{"formula": "Au1 Lu3 O4", "sg": "#63", "xc": "DFT-r2SCAN", "net spin moment [μB/atom]": 0.00}
{"formula": "Cl7 Lu1 Zr1", "sg": "#12", "xc": "DFT-PBE", "net spin moment [μB/atom]": 0.00}